At the r2SCAN+rVV10 level, the hydroxylated (0001) surface of α-Al2O3 (15.3 bridging OH per nm²) after OH-to-F exchange of 15.3 per nm² (1.37 nm² cell) shows an initial-state mean Bader charge of the surface aluminum atoms that go on to bond 3 added F of 2.60 e, a mean net atomic charge (Bader) after modification, surface Al with 3 added F neighbors of 2.62 e, a mean Al–O back-bond length before modification, for back bonds that stay intact, surface Al bonded to 3 of the added F of 1.909 Å and a mean d(Al–O) of intact back bonds, post-modification, surface Al with 3 added F of 1.905 Å.